Zr3MoRh2 (P4/mmm), Ti substituting for Zr (14-fold site), 1 in 12 by HISS -> D(E) averaged from about 0.4 eV below to about 0.4 eV above EF 0.440 states/eV per atom
TiAu9 (C2/m), neutral vacancy on the Au sublattice (site 2 of 5), calculated in a cell of 30 atoms by GGA-PBEsol -> D(E) averaged from about 0.4 eV below to about 0.4 eV above EF 0.461 states/eV per atom
Ti6Bi2As (P31m) by GGA-PBEsol -> D(E) averaged from about 0.4 eV below to about 0.4 eV above EF 0.956 states/eV per atom
Ti3VAl2C2 (P-3m1) by r2SCAN+SOC -> D(E) averaged from about 0.4 eV below to about 0.4 eV above EF 0.427 states/eV per atom
B2 TiRu (Pm-3m), Cu atom occupying a Ti lattice site, 6.25% Cu substitution by HSE -> D(E) averaged from about 0.4 eV below to about 0.4 eV above EF 0.251 states/eV per atom
LaY2In3 (P4/mmm) by r²SCAN -> D(E) averaged from about 0.4 eV below to about 0.4 eV above EF 0.563 states/eV per atom
Zr5FeSb3 (P6_3/mcm) by HSE -> D(E) averaged from about 0.4 eV below to about 0.4 eV above EF 0.486 states/eV per atom, near-EF spin polarization 10.03 %, largest local spin magnetic moment μ_spin 2.502 μB
YSb4Te7 (P-3m1), Nb substituting for Sb (6-fold site), 1 in 12 by vdW-DF3-opt2 -> D(E) averaged from about 0.4 eV below to about 0.4 eV above EF 0.582 states/eV per atom
Ca2Au4Ga3Sn (C222) by r²SCAN -> D(E) averaged from about 0.4 eV below to about 0.4 eV above EF 0.376 states/eV per atom
TiAgAl2 (P4mm), neutral Al vacancy (next to 4 Ag and 8 Al), 32-atom cell by r²SCAN -> D(E) averaged from about 0.4 eV below to about 0.4 eV above EF 0.524 states/eV per atom
α-MoB2, Y atom occupying a Mo lattice site, 1/8 substitution by HSE -> D(E) averaged from about 0.4 eV below to about 0.4 eV above EF 0.352 states/eV per atom
Ti4GeC2Bi (P-6m2) by r²SCAN -> D(E) averaged from about 0.4 eV below to about 0.4 eV above EF 0.587 states/eV per atom
IrCo3Si2 (Pmc21), neutral Si-on-Co antisite (next to 4 Co, 4 Ir and 5 Si), 24-atom cell by r²SCAN -> D(E) averaged from about 0.4 eV below to about 0.4 eV above EF 0.445 states/eV per atom, near-EF spin polarization -20.22 %, M_tot per cell 7.216 μB, largest local spin magnetic moment μ_spin 1.590 μB
Nb2MoCu (P4/mmm) by HISS -> D(E) averaged from about 0.4 eV below to about 0.4 eV above EF 0.604 states/eV per atom
InGa4AsSb4 (R3m), neutral Ga self-interstitial, calculated in a cell of 30 atoms by GGA-PBEsol -> D(E) averaged from about 0.4 eV below to about 0.4 eV above EF 0.161 states/eV per atom
LaAg3Al (I4mm), In atom occupying an Al lattice site, 1/5 substitution by BEEF-vdW -> D(E) averaged from about 0.4 eV below to about 0.4 eV above EF 0.757 states/eV per atom
Sc6GeTe3S2 (C2) by GGA-PBEsol -> D(E) averaged from about 0.4 eV below to about 0.4 eV above EF 0.476 states/eV per atom, shear modulus (VRH average) 45.04 GPa, Young's modulus (Voigt–Reuss–Hill average) 113.6 GPa, highest zone-center phonon frequency of the computed cell 325.1 cm⁻¹, alloy formation enthalpy from the C2/m parent compounds Sc6GeS5 and Sc6GeTe5 43.25 meV/atom, Poisson's ratio (Voigt–Reuss–Hill average) 0.261
Mo3MnRu2 (P4/mmm) by GGA-PBEsol -> D(E) averaged from about 0.4 eV below to about 0.4 eV above EF 1.180 states/eV per atom, near-EF spin polarization -2.65 %, largest local spin magnetic moment μ_spin 0.546 μB
ScAuAl (P-62c), neutral Al vacancy, 36-atom cell by GGA-PBEsol -> D(E) averaged from about 0.4 eV below to about 0.4 eV above EF 0.497 states/eV per atom
Ba3CuIn (C2/m), neutral vacancy on the Cu sublattice, calculated in a cell of 30 atoms by GGA-PBEsol -> D(E) averaged from about 0.4 eV below to about 0.4 eV above EF 1.072 states/eV per atom
Nb2W2S7Se (P1) by mBEEF -> D(E) averaged from about 0.4 eV below to about 0.4 eV above EF 0.453 states/eV per atom
full-Heusler MnCo2Sn, As atom occupying a Co lattice site, 1/16 substitution by r2SCAN+rVV10 -> D(E) averaged from about 0.4 eV below to about 0.4 eV above EF 0.349 states/eV per atom, near-EF spin polarization 16.32 %, M_tot per cell 46.01 μB, largest local spin magnetic moment μ_spin 3.599 μB
TaW3SSe7 (Cm), Te atom occupying a Se lattice site (site 4 of 7), 7.14% Te substitution by GFN1-xTB (tight binding) (remark: doubtful: the cells may differ in a second way, such as a distortion that only some of them made, so their differences needn't come from the stated change) -> D(E) averaged from about 0.4 eV below to about 0.4 eV above EF 0.242 states/eV per atom
TiCuAl4 (I4/mmm), Zr atom occupying a Ti lattice site, 1/4 substitution by HSE -> D(E) averaged from about 0.4 eV below to about 0.4 eV above EF 0.594 states/eV per atom
CaRhBi2 (P4/nmm) by r2SCAN+SOC -> D(E) averaged from about 0.4 eV below to about 0.4 eV above EF 0.633 states/eV per atom
SrRh6Ge3Si (P-6m2), neutral Si-on-Rh antisite (5-fold site), 33-atom cell by GGA-PBEsol -> D(E) averaged from about 0.4 eV below to about 0.4 eV above EF 0.398 states/eV per atom
Ca4MgIn3 (R-3m), Sn atom occupying a Mg lattice site, 1/4 substitution by r2SCAN+SOC -> D(E) averaged from about 0.4 eV below to about 0.4 eV above EF 0.451 states/eV per atom
Zr5In3 (Cmmm) by r²SCAN -> D(E) averaged from about 0.4 eV below to about 0.4 eV above EF 0.902 states/eV per atom
GeTiTe3, neutral vacancy on the Te sublattice in a sheet, calculated in a cell of 30 atoms by HSE -> D(E) averaged from about 0.4 eV below to about 0.4 eV above EF 0.011 states/eV per atom, M_tot per cell 6 μB, largest local spin magnetic moment μ_spin 0.998 μB
NbMo3SSe7 (P3m1), Sb atom occupying a S lattice site, 1/4 substitution by GFN1-xTB (tight binding) -> D(E) averaged from about 0.4 eV below to about 0.4 eV above EF 0.429 states/eV per atom
A15 V3Pd, Fe atom occupying a Pd lattice site, 1/8 substitution by r²SCAN -> D(E) averaged from about 0.4 eV below to about 0.4 eV above EF 1.189 states/eV per atom
Rh8Pd (I4/mmm), neutral vacancy on the Rh sublattice (next to 1 Pd and 11 Rh), calculated in a cell of 27 atoms by HSE -> D(E) averaged from about 0.4 eV below to about 0.4 eV above EF 0.975 states/eV per atom